Simulation summary

With rev-vdW-DF2, we obtain for CrN (chromium nitride) (space group No. 187) (sheared by +2.25% between the [1-100] and [11-20] axes) a density of states within about 0.2 eV of the Fermi energy of 0.696 states/eV per atom, an average Fermi velocity of 3.305 10⁵ m/s, a ΔE vs. the undeformed cell of 3.246 meV per atom and a shear stress σ_s of 5.790 GPa. Calculations on intermetallic PtLi3Sn4 (space group No. 10) with GGA-PBEsol yield a density of states within about 0.2 eV of the Fermi energy of 0.396 states/eV per atom.